Calculated properties

CrAs2 (C2/m), (110) surface, 8.8 Å film by SevenNet-0 (machine-learned potential) → surface energy γ 0.74 J m⁻²
(010)-oriented ordered GaP0.4As0.2Sb0.4 surface (Imm2, No. 44), 8.1 Å slab by DFT-PBEsol → surface energy γ 0.63 J m⁻²
CdCN2 (cadmium cyanamide) (R-3m, No. 166), (10-10) surface plane, 6.1 Å slab by PET-MAD-S 1.6 (machine-learned potential) → surface energy γ 0.72 J m⁻²
(100)-oriented Ba2OHI surface (C2/m, No. 12), 6.1 Å slab by HISS (remark: doubtful: it includes the strain energy of another functional's geometry) → surface energy γ 0.32 J m⁻²